DFT results

[r2SCAN+rVV10] CdI2-type SiS2 (P-3m1), +2.4% shear strain between [11-20] and [0001]: calculated min. direct gap = 2.287 eV
[r2SCAN+D3(BJ)] MgIn2Se3S (P1) (remark: doubtful: it includes the strain energy of another functional's geometry): formation energy per atom = -0.95 eV/atom
[PBEsol] orthorhombic Sc3Al2N5 (Immm): ΘD (elastic) = 938.7 K, hole effective mass (harmonic mean over directions) = 0.411 m₀
[GFN1-xTB (tight binding)] In5PAs4 (I-4m2), +2.4% biaxial strain in the (001) plane (remark: without LO-TO splitting): highest phonon wavenumber at q = 0 (without LO–TO splitting) = 320 cm^-1
[r²SCAN] AgInGeSe4 (I-4), +1.5% uniaxial strain along [001], other dimensions held: minimum optical phonon frequency ω_min at the Γ point (imaginary modes negative) = 45.80 cm^-1
[GFN1-xTB (tight binding)] hexagonal WNbS4 (P-6m2): electronic DOS in a window of about ±0.2 eV centered on the Fermi energy = 0.742 states/eV per atom
[PBEsol] tetragonal Pt3CuAl2 (P4/mmm): electronic DOS in a window of about ±0.2 eV centered on the Fermi energy = 0.293 states/eV per atom, ħω_p (directional average) = 6.613 eV, ab-plane unscreened plasma frequency = 7.512 eV, unscreened plasma frequency along c = 4.284 eV, ρ × λ (directional average) = 10.49 10⁻¹⁶ Ω m², ρλ perpendicular to the c-axis = 8.061 10⁻¹⁶ Ω m²
[HSE06] orthorhombic GaAl5P6 (Pmm2), constrained to the GaAl5As6 lattice: calculated min. direct gap = 2.477 eV
[PBEsol] orthorhombic CuSbS (Pmn2_1): electronic DOS in a window of about ±0.2 eV centered on the Fermi energy = 0.345 states/eV per atom, G_VRH = 24.28 GPa, polycrystalline Young's modulus (Hill) = 66.58 GPa, Poisson's ratio (Voigt–Reuss–Hill average) = 0.371, speed of sound (longitudinal, polycrystalline) = 4.322 km s⁻¹, S-wave velocity of the polycrystalline material = 1.956 km s⁻¹
[PBEsol] tetragonal CoPd (P4/mmm): volume = 12.7 Å³ per atom
[PBEsol] trigonal AgTlGeCl6 (P312): formation energy per atom = -0.79 eV/atom
[LDA] Y4CSeS2 (P2/m) (remark: doubtful: it includes the strain energy of another functional's geometry): formation energy per atom = -1.76 eV/atom